BiSb₅Se₆Te₃ (Cm); r2SCAN+D3(BJ); lattice parameter a 19.87 Å; length of lattice vector b 4.129 Å; c-axis length 13.73 Å; density 6.353 g/cc; mean nearest-neighbor separation 2.866 Å; lattice parameter β (conventional cell) 129.0 °
HfTi3Nb2N6 (P4/mmm), Na substituting for Hf, 1 in 4; r²SCAN; lattice parameter a 3.079 Å; c-axis length 13.04 Å; ⟨d⟩ from the doped site to its 6 NNs 2.248 Å; relative variation of the volume per atom -0.355 %
BiSnIn₃ (P2₁/m); PBEsol; lattice parameter a 4.867 Å; length of lattice vector b 4.975 Å; c-axis length 11.45 Å; density 8.223 g/cc; mean nearest-neighbor separation 3.192 Å; lattice parameter β (conventional cell) 101.7 °
WMoSe2Te2 (C2/m); r2SCAN+D3(BJ); lattice parameter a 27.82 Å; length of lattice vector b 3.417 Å; c-axis length 5.919 Å; density 8.373 g/cc; mean nearest-neighbor separation 2.594 Å; lattice parameter β (conventional cell) 102.3 °
B₈N₃P₄As (Pmm2), Al substituting for B (site 1 of 6), 1 in 32; HSE06; lattice parameter a 3.021 Å; length of lattice vector b 6.066 Å; c-axis length 8.422 Å; ⟨d⟩ from the doped site to its 2 NNs 1.901 Å; relative variation of the volume per atom 1.545 %
Pd₂Y₃Si₃ (P2₁/m); r²SCAN; lattice parameter a 4.256 Å; length of lattice vector b 14.19 Å; c-axis length 5.622 Å
ordered Sn₀.₆Ge₀.₄S₀.₄Se₁.₆ (P3̄m1), Bi substituting for S, 1 in 6; rVV10; lattice parameter a 3.929 Å; c-axis length 27.92 Å; ⟨d⟩ from the doped site to its 3 NNs 3.094 Å; relative variation of the volume per atom 0.420 %
Sb₂Se₂Te (R3̄m), C substituting for Se, 1 in 14; r2SCAN+D3(BJ); lattice parameter a 4.059 Å; c-axis length 29.45 Å; ⟨d⟩ from the doped site to its 3 NNs 2.150 Å; relative variation of the volume per atom -2.657 %
silver thioaluminate (AgAlS₂) (P3m1), Sb substituting for Ag, 1 in 9; r²SCAN; lattice parameter a 3.528 Å; c-axis length 7.000 Å; ⟨d⟩ from the doped site to its 4 NNs 2.915 Å; relative variation of the volume per atom 2.797 %
ordered CuGaSe₀.₅Te₁.₅ (C2), Zn substituting for Ga, 1 in 8; r²SCAN; lattice parameter a 13.19 Å; length of lattice vector b 5.908 Å; c-axis length 5.902 Å; ⟨d⟩ from the doped site to its 4 NNs 2.588 Å; relative variation of the volume per atom -0.360 %
Cu₂Pt₉Ta (P4/mmm); r²SCAN; lattice parameter a 3.913 Å; c-axis length 11.62 Å
ScCd3InO6 (R3m), Pb substituting for In, 1 in 4; r²SCAN; lattice parameter a 3.521 Å; c-axis length 45.54 Å; ⟨d⟩ from the doped site to its 6 NNs 2.350 Å; relative variation of the volume per atom 1.284 %
BeTe (F-43m), Fe substituting for Be, 1 in 16; r²SCAN; lattice parameter a 5.688 Å; ⟨d⟩ from the doped site to its 4 NNs 2.596 Å; relative variation of the volume per atom 1.622 %
InAu₄Sc₅ (P4/mmm); r²SCAN; lattice parameter a 3.386 Å; c-axis length 17.45 Å; density 9.359 g/cc; mean nearest-neighbor separation 2.937 Å; minimum atomic pair distance r_min 2.906 Å
Al₄Ba (I4/mmm), K substituting for Ba, 20% K; r²SCAN; lattice parameter a 4.526 Å; c-axis length 11.43 Å; ⟨d⟩ from the doped site to its 16 NNs 3.554 Å; relative variation of the volume per atom -0.593 %
CoAuIn₂Sb₂, (112̄0)-oriented film, about 9 Å thick (on the ordered crystal's own axes); PBEsol; lattice parameter a 7.704 Å; length of lattice vector b 8.073 Å; mean nearest-neighbor separation 2.591 Å; thickness excluding van der Waals radii 6.934 Å